Relaxed structures from a DFT study of Ga on Al's site near the interface of amorphous Al2O3 on amorphous InGaZnO4

They can include metastable forms and reference structures, such as a clean host or a free molecule. Learned potentials proposed many of the starting structures, and made any amorphous part.

A periodic cell (Al51Ga21In20O158Zn20, charge -1, net moment 1 μB), relaxed in r2SCAN:
270
Lattice="11 0 0 0 11 0 0 0 25.6374" pbc="T T T"
O 7.649 9.566 0.181
O 0.306 9.924 0.222
Ga 8.299 3.765 0.308
In 2.559 3.938 0.489
Zn 6.97 0.298 0.694
Zn 3.57 0.539 0.685
O 5.688 7.16 0.712
Ga 5.679 5.266 1.097
O 8.956 5.343 1.086
In 3.559 7.498 1.091
O 1.383 7.724 1.132
In 9.446 9.103 1.063
O 5.839 3.223 1.171
In 10.944 6.145 1.178
O 3.824 5.372 1.307
O 3.08 2.201 1.636
O 9.075 2.671 1.598
Zn 10.979 2.892 1.648
O 3.353 9.8 1.573
O 0.399 0.97 1.732
Zn 1.477 9.648 1.847
O 0.928 4.47 2.172
O 5.814 0.293 2.326
O 9.645 7.545 2.531
O 8.8 10.611 2.458
Ga 5.791 2.119 2.583
O 6.385 5.523 2.873
Zn 8.439 5.815 2.964
Ga 10.373 0.303 3.098
O 4.274 7.684 3.097
Ga 2.83 2.024 3.435
Zn 8.851 2.875 3.512
O 0.401 9.725 3.493
In 4.268 9.867 3.483
O 1.047 6.713 3.697
O 7.161 2.083 3.817
O 4.582 2.677 3.894
Zn 4.979 4.69 4.006
Ga 1.324 4.868 3.974
Ga 10.73 7.976 3.98
O 2.888 0.346 4.12
In 7.377 10.917 4.13
O 9.36 4.552 4.248
Zn 2.862 7.115 4.302
In 6.024 7.308 4.296
O 1.609 3 4.35
O 6.034 9.373 4.423
O 10.1 1.474 4.484
O 3.191 5.182 4.574
O 7.928 6.881 4.995
Zn 1.6 10.19 5.047
O 2.959 8.837 5.14
Ga 5.688 2.413 5.519
O 6.164 4.215 5.545
O 8.766 10.061 5.475
Zn 0.108 2.96 5.665
O 10.654 8.125 5.78
O 6.538 0.865 5.924
O 0.836 4.913 5.897
In 8.284 4.974 5.97
O 5.044 6.818 6.129
In 2.774 4.066 6.409
In 9.762 0.55 6.491
O 4.111 2.336 6.596
In 8.651 8.236 6.592
O 0.826 10.755 6.74
Zn 0.275 6.533 6.756
O 9.694 2.646 7.021
In 3.87 8.29 6.955
Zn 2.706 0.931 7.116
O 1.472 2.536 7.182
O 4.121 10.398 7.331
Zn 5.646 5.392 7.375
O 9.393 6.302 7.396
O 1.733 7.675 7.624
In 6.325 10.824 7.676
O 7.413 4.437 7.805
O 7.012 8.815 7.795
Ga 0.797 9.289 7.899
O 8.406 0.42 8.137
O 3.99 4.518 8.058
In 8.066 2.558 8.514
O 6.05 1.876 8.638
Ga 4.386 2.712 8.56
O 10.098 9.044 8.63
In 0.225 3.059 8.803
Zn 8.521 5.522 9.031
O 3.293 1.18 9.129
O 4.177 8.323 9.07
Ga 3.845 10.22 9.239
O 5.924 6.114 9.27
O 1.927 9.766 9.36
O 10.902 1.137 9.572
Zn 2.24 7.599 9.591
O 9.421 3.816 9.654
In 6.301 8.15 9.659
O 5.658 10.4 9.848
O 1.693 3.886 10.014
In 9.319 10.91 9.984
Zn 1.604 0.525 10.112
Ga 9.982 7.896 10.142
O 8.311 7.065 10.243
Ga 4.682 5.276 10.316
O 4.541 3.407 10.392
O 0.485 6.917 10.394
Zn 6.086 1.288 10.556
O 8.039 1.51 10.589
O 3.193 6.393 10.768
Ga 2.88 2.987 11.191
O 9.768 9.364 11.313
In 1.217 5.317 11.598
O 2.174 1.383 11.705
In 9.194 2.844 11.701
O 3.389 9.348 11.818
O 5.435 5.914 12.009
Zn 7.525 6.263 11.961
Ga 4.226 7.497 11.966
O 5.899 8.472 11.973
O 5.205 1.22 12.247
O 10.957 3.674 12.249
Zn 5.027 10.318 12.338
O 8.123 4.521 12.402
O 2.838 4.211 12.542
O 10.114 1.073 12.775
Ga 0.937 1.263 13.043
Ga 9.803 8.926 13.104
O 8.312 7.731 13.23
Ga 2.299 9.116 13.313
Zn 4.36 4.884 13.413
O 0.559 8.27 13.423
O 3.267 7.349 13.507
Ga 5.926 2.029 13.69
O 0.616 5.596 13.659
O 7.778 2.174 13.787
Ga 6.699 8.431 13.761
O 1.534 10.746 13.909
O 5.872 3.835 14.029
Al 0.06 3.982 14.026
Al 7.758 4.045 14.057
O 6.271 10.188 14.06
O 0.996 2.518 14.345
Al 0.67 6.978 14.65
O 9.499 9.924 14.6
In 9.314 1.058 14.781
O 9.455 3.804 14.842
O 7.479 5.566 15.041
O 3.13 9.234 15.104
O 5.75 7.601 15.222
O 4.136 5.694 15.342
Al 3.663 7.508 15.318
O 5.324 1.441 15.383
O 10.227 7.231 15.615
Al 1.958 10.438 15.641
Al 6.2 10.923 15.661
O 3.084 3.399 15.838
Al 5.837 5.68 15.818
O 1.992 6.779 15.755
Al 8.662 6.484 16.038
Al 1.419 2.52 16.088
O 0.683 4.263 16.144
Al 2.47 5.05 16.086
Al 9.845 8.969 16.065
O 7.84 0.3 16.224
O 2.257 0.994 16.313
Al 4.608 2.755 16.412
O 8.202 8.233 16.363
O 0.484 9.664 16.375
O 10.545 1.867 16.48
Al 9.843 3.576 16.662
O 5.753 4.096 16.779
O 5.547 9.748 16.791
Al 6.524 8.21 16.926
O 8.084 2.804 17.235
O 8.94 5.143 17.193
O 3.98 7.666 17.292
O 6.654 6.383 17.367
Al 7.293 4.32 17.616
O 2.745 10.164 17.71
Al 7.907 1.148 17.771
Al 4.208 9.312 17.846
O 4.305 1.933 17.931
O 2.551 5.212 17.86
Al 2.645 1.052 18.148
O 1.552 2.575 18.07
Al 1.001 9.584 18.085
Al 2.75 6.88 18.328
O 10.323 3.51 18.501
O 6.494 0.53 18.644
Al 10.892 1.788 18.636
Al 1.158 4.31 18.606
O 1.387 7.947 18.561
O 10.197 9.094 18.558
O 6.755 8.5 18.709
O 0.876 0.206 18.832
O 9.328 0.811 18.759
O 0.123 5.752 18.869
Al 7.213 6.786 19.141
Al 9.467 5.046 19.206
O 7.479 4.737 19.328
O 8.95 6.833 19.332
Al 10.704 7.437 19.268
Al 5.128 1.51 19.47
O 4.564 9.346 19.633
Al 9.487 10.3 19.657
Al 6.392 9.966 19.79
O 3.344 0.891 19.892
O 3.472 6.746 19.943
O 1.871 4.255 20.331
O 5.96 6.388 20.344
O 0.448 1.917 20.448
O 6.001 2.8 20.445
O 8.001 10.174 20.513
Al 0.98 0.203 20.719
Al 4.856 7.764 20.744
Al 6.166 4.621 20.775
O 2.071 9.759 20.843
O 5.578 0.351 20.876
O 9.785 4.707 20.935
Al 3.762 10.472 20.948
Al 2.959 5.474 21.044
O 0.121 7.472 20.995
O 10.452 10.372 21.086
Al 1.304 3.007 21.464
O 6.213 8.775 21.456
O 4.387 4.572 21.619
Al 6.609 1.658 21.814
Al 0.079 5.776 21.804
Al 1.673 8.175 21.769
O 3.62 8.252 22.004
Al 7.597 9.616 22.142
O 8.277 2.339 22.242
O 1.845 6.281 22.15
O 7.197 4.847 22.288
Al 8.884 4.194 22.382
O 1.012 0.47 22.533
O 2.699 2.464 22.482
O 0.453 3.979 22.634
O 3.871 10.951 22.749
Al 4.148 3.375 22.906
Al 10.617 10.247 22.876
O 6.992 0.107 23.003
O 9.071 9.081 22.988
O 5.615 2.402 23.114
O 9.818 5.938 23.083
Al 2.477 0.871 23.305
O 0.772 8.856 23.269
O 5.036 6.444 23.594
Al 4.143 7.906 23.634
Al 6.581 5.744 23.698
Al 5.351 10.857 23.739
Al 9.311 7.463 23.751
Al 8.715 1.731 23.869
O 7.62 7.118 24.147
O 10.011 0.542 24.181
O 9.318 3.551 24.192
O 5.319 9.153 24.226
Al 0.101 3.954 24.328
O 4.058 3.486 24.67
O 2.825 8.021 24.762
O 2.164 0.562 24.967
Al 5.717 2.662 25.015
Al 1.051 8.392 25.013
O 6.683 4.59 25.082
O 5.201 0.834 25.222
O 7.509 1.967 25.169
O 0.991 5.168 25.211
O 10.277 7.671 25.226
Ga 6.583 8.229 25.22
O 0.586 2.593 25.34
Al 0.457 0.757 25.505

A periodic cell (Al51Ga21In20O158Zn20), relaxed in r2SCAN:
270
Lattice="11 0 0 0 11 0 0 0 25.6374" pbc="T T T"
O 7.644 9.562 0.241
O 0.303 9.971 0.241
Ga 8.335 3.924 0.333
In 2.605 3.966 0.505
Zn 6.959 0.319 0.671
Zn 3.565 0.591 0.684
O 5.654 7.174 0.668
Ga 5.703 5.274 1.03
O 9.041 5.456 1.14
In 3.575 7.531 1.068
O 1.418 7.785 1.145
In 9.452 9.136 1.095
O 5.673 3.168 1.242
In 0.014 6.198 1.235
O 3.842 5.409 1.34
O 9.077 2.774 1.593
Zn 10.988 2.942 1.644
O 3.367 9.847 1.582
O 0.377 1.016 1.744
O 2.99 2.206 1.657
Zn 1.496 9.707 1.853
O 0.954 4.492 2.21
O 5.861 0.247 2.385
O 8.821 10.635 2.503
Ga 5.811 2.077 2.614
O 9.668 7.616 2.583
O 6.405 5.563 2.855
Zn 8.465 5.87 2.99
Ga 10.389 0.338 3.122
O 4.296 7.723 3.087
Ga 2.843 2.036 3.454
Zn 8.846 2.91 3.499
O 0.435 9.772 3.517
In 4.304 9.887 3.479
O 1.056 6.737 3.708
O 7.183 2.083 3.845
O 4.596 2.666 3.921
Zn 4.992 4.677 3.927
Ga 1.357 4.888 3.993
Ga 10.766 8.031 4.009
In 7.386 10.907 4.146
O 2.93 0.362 4.153
O 9.364 4.565 4.279
Zn 2.884 7.132 4.272
In 6.026 7.309 4.287
O 1.657 3.022 4.406
O 10.118 1.504 4.512
O 6.035 9.373 4.497
O 3.223 5.202 4.572
O 7.932 6.9 5.002
O 2.963 8.836 5.147
Zn 1.64 10.218 5.057
Ga 5.713 2.425 5.523
O 6.162 4.236 5.529
O 8.784 10.067 5.494
Zn 0.112 2.983 5.668
O 10.67 8.146 5.811
O 0.858 4.924 5.912
O 6.582 0.891 5.954
In 8.262 4.992 5.967
O 5.07 6.832 6.137
In 2.799 4.049 6.386
In 9.775 0.56 6.497
O 4.141 2.331 6.613
In 8.66 8.244 6.6
O 0.833 10.761 6.742
Zn 0.277 6.534 6.755
In 3.884 8.293 6.945
O 9.721 2.638 7.048
Zn 2.725 0.937 7.119
O 1.491 2.534 7.186
O 4.136 10.399 7.327
Zn 5.64 5.386 7.363
O 9.389 6.305 7.396
O 1.743 7.671 7.62
In 6.338 10.825 7.68
O 7.416 4.423 7.798
O 7.033 8.82 7.813
Ga 0.802 9.28 7.875
O 8.425 0.415 8.146
O 3.992 4.516 8.054
In 8.075 2.551 8.518
Ga 4.398 2.711 8.564
O 10.106 9.041 8.612
O 6.064 1.876 8.658
In 0.237 3.048 8.797
Zn 8.516 5.512 9.027
O 3.311 1.168 9.133
O 4.184 8.32 9.061
Ga 3.857 10.215 9.231
O 5.926 6.107 9.261
O 1.934 9.756 9.342
O 10.924 1.125 9.56
O 9.432 3.813 9.65
Zn 2.238 7.597 9.58
In 6.296 8.141 9.658
O 5.674 10.391 9.837
O 1.696 3.88 10.005
In 9.34 10.918 9.989
Zn 1.622 0.508 10.11
Ga 9.978 7.886 10.114
O 8.306 7.06 10.227
Ga 4.672 5.275 10.301
O 4.536 3.408 10.39
O 0.474 6.904 10.37
Zn 6.097 1.278 10.566
O 8.051 1.502 10.586
O 3.186 6.392 10.758
Ga 2.877 2.98 11.189
O 9.751 9.352 11.283
In 1.206 5.306 11.584
O 2.184 1.37 11.701
In 9.207 2.838 11.696
O 3.383 9.348 11.815
O 5.892 8.47 11.948
O 5.427 5.913 11.996
Zn 7.518 6.25 11.951
Ga 4.217 7.493 11.958
O 5.204 1.216 12.248
O 10.982 3.637 12.248
Zn 5.011 10.317 12.347
O 8.122 4.509 12.377
O 2.828 4.205 12.538
O 10.113 1.054 12.742
Ga 0.934 1.253 13.027
Ga 9.798 8.912 13.073
O 8.302 7.724 13.204
Ga 2.293 9.11 13.311
Zn 4.354 4.875 13.397
O 0.553 8.259 13.395
O 3.259 7.35 13.5
O 0.595 5.585 13.628
Ga 5.913 2.026 13.699
Ga 6.689 8.422 13.74
O 7.767 2.16 13.768
O 1.518 10.733 13.906
O 5.871 3.836 14.018
Al 0.079 3.962 14.032
Al 7.761 4.03 14.034
O 6.247 10.172 14.057
O 0.994 2.479 14.352
Al 0.666 6.963 14.621
O 9.5 9.927 14.554
In 9.317 1.063 14.757
O 9.456 3.777 14.812
O 7.475 5.554 15.009
O 3.093 9.213 15.125
O 5.733 7.587 15.196
O 4.121 5.672 15.329
Al 3.64 7.485 15.313
O 5.32 1.432 15.396
O 10.22 7.228 15.573
Al 1.914 10.42 15.64
O 1.976 6.751 15.738
Al 6.194 10.912 15.659
Al 5.827 5.638 15.781
O 3.072 3.372 15.855
Al 8.662 6.471 15.999
Al 9.831 8.963 16.005
Al 1.412 2.49 16.101
O 0.67 4.243 16.1
Al 2.455 5.026 16.088
O 7.848 0.274 16.2
O 2.24 0.956 16.345
O 8.194 8.225 16.316
Al 4.589 2.727 16.444
O 0.445 9.661 16.4
O 10.532 1.85 16.484
Al 9.846 3.575 16.643
O 5.745 4.07 16.77
O 5.529 9.734 16.791
Al 6.512 8.186 16.871
O 8.098 2.803 17.166
O 8.943 5.141 17.155
O 6.651 6.365 17.324
O 3.959 7.631 17.293
Al 7.305 4.31 17.568
Al 7.94 1.164 17.719
Al 4.189 9.272 17.839
O 2.729 10.129 17.779
O 2.524 5.198 17.865
O 4.267 1.915 17.968
O 1.535 2.572 18.08
Al 0.967 9.574 18.122
Al 2.615 1.018 18.186
Al 2.717 6.864 18.334
O 10.296 3.5 18.499
O 1.343 7.915 18.543
O 6.494 0.582 18.566
Al 1.152 4.297 18.647
O 6.781 8.496 18.648
O 10.188 9.094 18.633
Al 10.869 1.789 18.653
O 0.854 0.221 18.839
O 9.288 0.801 18.794
O 0.103 5.726 18.907
Al 7.203 6.772 19.076
Al 9.45 5.01 19.245
O 7.473 4.684 19.287
O 8.924 6.797 19.323
Al 10.668 7.416 19.269
Al 5.08 1.478 19.507
O 4.662 9.288 19.636
Al 6.417 10.067 19.559
Al 9.437 10.283 19.7
O 3.341 0.812 19.934
O 3.425 6.778 19.97
O 5.892 6.336 20.209
O 1.864 4.285 20.359
O 0.452 1.957 20.458
O 5.989 2.744 20.458
O 7.913 9.994 20.494
Al 0.952 0.235 20.725
Al 6.143 4.564 20.691
Al 4.845 7.724 20.704
O 5.622 0.254 20.828
O 1.975 9.734 20.798
O 9.77 4.698 20.983
O 0.046 7.474 21.004
Al 3.721 10.347 21.011
Al 2.953 5.492 21.077
O 10.379 10.476 21.125
Al 1.307 3.035 21.499
O 4.39 4.558 21.576
Al 1.555 8.214 21.748
Al 6.613 1.628 21.847
Al 0.068 5.785 21.824
O 6.469 8.188 21.803
O 3.732 8.517 21.922
O 7.175 5.047 22.138
O 1.861 6.391 22.145
Al 7.598 9.54 22.176
O 8.227 2.415 22.308
Al 8.798 4.314 22.439
O 1.037 0.496 22.525
O 2.713 2.516 22.506
O 0.526 4.075 22.666
O 3.876 0.009 22.761
Al 6.559 6.599 22.796
O 6.946 0.047 22.95
Al 4.19 3.41 22.927
Al 10.603 10.322 22.907
O 9.107 9.141 23.026
O 5.61 2.371 23.133
O 9.798 5.994 23.09
Al 2.488 0.927 23.314
O 0.749 8.904 23.271
O 4.948 6.569 23.366
Al 4.108 8.053 23.589
Al 9.339 7.522 23.791
Al 5.341 10.934 23.776
Al 8.756 1.838 23.926
O 7.615 7.219 24.085
O 10.037 0.618 24.192
O 9.338 3.633 24.214
O 5.305 9.222 24.268
Al 0.13 4.02 24.352
O 4.088 3.549 24.68
O 2.808 8.09 24.734
O 2.156 0.597 24.969
Al 1.048 8.45 25.021
Al 5.781 2.752 25.071
O 7.525 1.921 25.189
O 6.724 4.508 25.231
Ga 6.577 8.249 25.229
O 5.201 0.877 25.267
O 0.594 2.642 25.349
O 1.025 5.216 25.252
O 10.298 7.712 25.26
Al 0.459 0.808 25.519

A periodic cell (Al51Ga21In20O158Zn20), relaxed in r2SCAN:
270
Lattice="11 0 0 0 11 0 0 0 25.6374" pbc="T T T"
O 7.641 9.564 0.206
O 0.297 9.926 0.243
Ga 8.302 3.762 0.313
In 2.564 3.943 0.493
Zn 6.943 0.294 0.68
Zn 3.559 0.542 0.679
O 5.695 7.171 0.737
Ga 5.682 5.274 1.102
O 8.96 5.338 1.101
In 3.562 7.5 1.094
O 1.384 7.725 1.145
In 9.44 9.103 1.071
O 5.843 3.228 1.185
In 10.944 6.147 1.174
O 3.827 5.374 1.325
O 3.081 2.202 1.643
O 9.075 2.669 1.613
Zn 10.979 2.897 1.648
O 3.354 9.809 1.587
O 0.403 0.976 1.747
Zn 1.479 9.65 1.851
O 0.919 4.475 2.188
O 5.825 0.289 2.345
O 9.646 7.544 2.544
O 8.812 10.595 2.495
Ga 5.801 2.117 2.588
O 6.388 5.534 2.889
Zn 8.443 5.811 2.967
Ga 10.383 0.306 3.111
O 4.281 7.691 3.105
Ga 2.839 2.023 3.439
Zn 8.853 2.875 3.519
O 0.412 9.727 3.505
In 4.278 9.873 3.486
O 1.053 6.715 3.72
O 7.164 2.082 3.834
O 4.591 2.676 3.901
Zn 4.982 4.686 4.004
Ga 1.332 4.87 3.98
Ga 10.737 7.981 3.982
O 2.903 0.351 4.141
In 7.386 10.915 4.142
O 9.346 4.551 4.268
Zn 2.869 7.117 4.302
In 6.027 7.314 4.298
O 1.626 3.002 4.366
O 6.035 9.379 4.447
O 10.107 1.469 4.506
O 3.197 5.183 4.58
O 7.922 6.892 5.016
Zn 1.61 10.192 5.049
O 2.963 8.836 5.146
Ga 5.7 2.409 5.521
O 8.765 10.065 5.506
O 6.165 4.215 5.553
Zn 0.112 2.951 5.67
O 10.65 8.122 5.782
O 6.566 0.874 5.944
O 0.837 4.903 5.904
In 8.271 4.985 5.978
O 5.049 6.819 6.131
In 2.778 4.043 6.394
In 9.766 0.546 6.516
O 4.123 2.322 6.597
In 8.662 8.237 6.611
Zn 0.279 6.53 6.746
O 0.825 10.747 6.737
O 9.703 2.634 7.036
In 3.877 8.29 6.953
Zn 2.72 0.925 7.12
O 1.477 2.522 7.185
O 4.131 10.394 7.327
Zn 5.638 5.387 7.381
O 9.397 6.296 7.4
O 1.736 7.674 7.617
In 6.339 10.819 7.683
O 7.418 4.435 7.811
O 7.019 8.805 7.803
Ga 0.8 9.285 7.897
O 3.983 4.508 8.039
O 8.417 0.413 8.165
In 8.07 2.557 8.527
O 6.058 1.88 8.646
Ga 4.391 2.712 8.562
O 10.1 9.037 8.614
In 0.232 3.05 8.808
Zn 8.527 5.517 9.04
O 3.31 1.168 9.127
O 4.181 8.319 9.063
Ga 3.857 10.214 9.237
O 5.915 6.109 9.269
O 1.934 9.758 9.351
O 10.93 1.108 9.522
Zn 2.237 7.592 9.585
O 9.43 3.812 9.656
In 6.296 8.143 9.665
O 5.682 10.391 9.822
O 1.685 3.894 10.011
In 9.336 10.94 10.023
Zn 1.625 0.515 10.114
Ga 9.976 7.902 10.132
O 8.305 7.071 10.231
Ga 4.681 5.281 10.336
O 4.53 3.415 10.386
O 0.472 6.916 10.377
Zn 6.089 1.275 10.557
O 8.042 1.524 10.593
O 3.189 6.401 10.766
Ga 2.872 3.001 11.195
O 9.75 9.366 11.301
In 1.197 5.321 11.601
O 2.169 1.393 11.696
In 9.183 2.855 11.731
O 3.389 9.363 11.808
O 5.43 5.925 12.012
Zn 7.522 6.284 11.973
Ga 4.222 7.506 11.965
O 5.899 8.479 11.958
O 5.205 1.222 12.238
O 10.956 3.671 12.264
O 8.117 4.542 12.395
Zn 5.011 10.323 12.377
O 2.833 4.229 12.539
O 10.108 1.054 12.739
Ga 0.928 1.265 13.031
Ga 9.8 8.944 13.105
O 8.308 7.751 13.217
Ga 2.295 9.126 13.308
Zn 4.351 4.893 13.427
O 0.551 8.283 13.406
O 3.261 7.364 13.5
O 0.59 5.616 13.641
Ga 5.928 2.036 13.68
O 7.783 2.184 13.752
Ga 6.696 8.44 13.765
O 1.533 10.754 13.899
O 5.872 3.841 14.016
Al 0.065 3.996 14.056
Al 7.749 4.063 14.053
O 6.258 10.196 14.056
O 0.982 2.505 14.338
Al 0.658 6.993 14.64
O 9.495 9.94 14.598
In 9.313 1.073 14.774
O 9.438 3.803 14.837
O 7.473 5.587 15.032
O 3.131 9.248 15.094
O 5.744 7.615 15.218
O 4.133 5.707 15.336
Al 3.656 7.522 15.317
O 5.322 1.454 15.371
O 10.219 7.247 15.608
Al 1.958 10.45 15.637
O 1.985 6.79 15.739
Al 6.191 10.935 15.661
O 3.079 3.412 15.825
Al 5.834 5.7 15.821
Al 8.655 6.499 16.038
Al 1.416 2.528 16.079
O 0.673 4.274 16.079
Al 2.46 5.061 16.077
Al 9.841 8.985 16.07
O 7.832 0.318 16.214
O 2.258 1.006 16.307
Al 4.604 2.769 16.405
O 8.195 8.251 16.356
O 0.484 9.675 16.367
O 10.538 1.877 16.475
Al 9.825 3.581 16.66
O 5.751 4.11 16.77
O 5.54 9.759 16.791
Al 6.521 8.226 16.93
O 8.078 2.815 17.236
O 8.934 5.154 17.188
O 3.97 7.675 17.289
O 6.652 6.399 17.365
Al 7.286 4.331 17.618
O 2.743 10.175 17.704
Al 7.903 1.158 17.769
Al 4.202 9.32 17.848
O 4.305 1.947 17.924
O 2.529 5.222 17.851
Al 2.644 1.065 18.142
O 1.547 2.591 18.058
Al 0.999 9.596 18.078
Al 2.742 6.887 18.33
O 10.323 3.523 18.494
O 10.191 9.105 18.547
O 6.49 0.542 18.644
Al 10.889 1.798 18.631
Al 1.159 4.317 18.631
O 1.382 7.96 18.561
O 6.751 8.512 18.712
O 0.875 0.216 18.828
O 9.325 0.821 18.755
O 0.124 5.76 18.883
Al 7.21 6.798 19.144
Al 9.463 5.057 19.207
O 7.474 4.751 19.328
O 8.948 6.845 19.328
Al 10.701 7.45 19.269
Al 5.126 1.526 19.467
O 4.559 9.357 19.636
Al 9.482 10.309 19.654
Al 6.388 9.98 19.792
O 3.343 0.907 19.886
O 3.467 6.751 19.942
O 1.879 4.257 20.341
O 0.448 1.928 20.442
O 5.958 6.401 20.35
O 5.996 2.815 20.451
O 7.997 10.184 20.515
Al 0.976 0.212 20.715
Al 4.849 7.776 20.744
Al 6.164 4.635 20.782
O 5.575 0.366 20.878
O 9.779 4.719 20.938
O 2.073 9.772 20.851
Al 3.761 10.493 20.944
O 0.116 7.488 20.999
Al 2.957 5.485 21.054
O 10.449 10.376 21.083
Al 1.3 3.01 21.472
O 6.205 8.789 21.464
O 4.387 4.589 21.637
Al 6.606 1.672 21.815
Al 0.07 5.788 21.803
Al 1.67 8.184 21.772
O 3.614 8.244 22.011
Al 7.594 9.626 22.142
O 8.275 2.349 22.249
O 1.834 6.287 22.155
O 7.196 4.855 22.297
Al 8.885 4.202 22.387
O 1.001 0.484 22.533
O 2.695 2.472 22.495
O 0.439 3.978 22.638
O 3.867 10.957 22.751
Al 4.146 3.381 22.914
Al 10.613 10.254 22.873
O 6.994 0.118 23.009
O 9.067 9.089 22.994
O 5.613 2.407 23.124
O 9.818 5.944 23.09
Al 2.469 0.872 23.306
O 0.769 8.866 23.278
O 5.038 6.455 23.636
Al 4.14 7.916 23.641
Al 6.583 5.749 23.708
Al 5.348 10.867 23.737
Al 9.311 7.471 23.755
Al 8.708 1.731 23.873
O 10.007 0.545 24.192
O 9.316 3.554 24.208
O 7.623 7.122 24.162
O 5.316 9.164 24.237
Al 0.1 3.954 24.332
O 4.059 3.492 24.682
O 2.824 8.035 24.775
O 2.154 0.556 24.968
Al 5.717 2.67 25.022
Al 1.049 8.4 25.019
O 6.684 4.596 25.098
O 5.198 0.838 25.23
O 7.506 1.971 25.18
O 0.995 5.165 25.22
O 10.275 7.676 25.236
Ga 6.577 8.23 25.221
O 0.587 2.595 25.352
Al 0.449 0.759 25.509
